Simulation summary

Formula & Symmetry & Method & Smallest principal value of the plasma frequency tensor [eV] & ω$_{p}$ (maximum over directions) [eV] & rms group velocity of electrons at the Fermi energy [10⁵ m/s] & ρλ figure of merit [10⁻¹⁶ Ω m²] & Minimum ρλ over the transport axes [10⁻¹⁶ Ω m²] & ρλ along the worst axis [10⁻¹⁶ Ω m²] \\
\hline
hexagonal InLa$_{3}$ & P6$_{3}$/mmc & PBE & 2.27 & 3.15 & 2.56 & 16.8 & 14.6 & 24.3 \\